DFT results

Q: What does r²SCAN+rVV10 give for HfTeSe (space group P3m1)?
A: The Re εr at 633 nm wavelength is -3.3 and the imaginary part of the dielectric function at 633 nm is 20.

Q: What does r2SCAN give for Au2RhSr3 (space group Pnma)?
A: The average Bader volume per Sr atom is 21.5 Å³, the average Bader volume per Rh atom is 28.5 Å³ and the average Bader volume per Au atom is 39.8 Å³.

Task: estimate the r2SCAN result for GaLiOS (space group Pmc21).
Answer: main component Vzz of the EFG tensor at Li -0.145 ×10²¹ V/m², EFG asymmetry parameter η at the Li site 0.63, absolute value of eQV_zz/h at the lithium nucleus 0.140 MHz, highest Li NQR frequency 0.075 MHz, main component Vzz of the EFG tensor at Ga -2.95 ×10²¹ V/m² and EFG asymmetry parameter η at the Ga site 0.04

Q: What does r²SCAN + SOC give for AgYO3 (space group Pbcm)?
A: The valence-band spin splitting Δv is 0.00 meV, the valence-band spin-splitting coefficient α is 0.00 eV Å, the magnitude of the conduction-band spin splitting is 0.00 meV and the SOC-induced spin-splitting parameter α (conduction band) is 0.00 eV Å.

Task: estimate the r²SCAN+U result for MnZnMg14O16 (space group Pmmm).
Answer: average Bader volume per Mg atom 4.5 Å³, average Bader volume per Zn atom 8.4 Å³, average Bader volume per Mn atom 8.9 Å³ and average Bader volume per O atom 13.9 Å³

Q: What does r2SCAN give for KRbTeF6 (space group P3)?
A: The main component Vzz of the EFG tensor at Rb is 5.53 ×10²¹ V/m², the EFG asymmetry parameter η at the Rb site is 0.00, the absolute value of eQV_zz/h at the rubidium nucleus is 17.8 MHz, the highest Rb NQR frequency is 8.92 MHz, the main component Vzz of the EFG tensor at K is -2.38 ×10²¹ V/m² and the EFG asymmetry parameter η at the K site is 0.00.

Q: What does r2SCAN give for Pd3As2 (space group Ibam)?
A: The average partial charge on palladium by Bader partitioning is -0.09 e and the average partial charge on arsenic by Bader partitioning is 0.13 e.

Task: estimate the r2SCAN result for PdCaSr2 (space group Pnma).
Answer: bulk modulus B0 23 GPa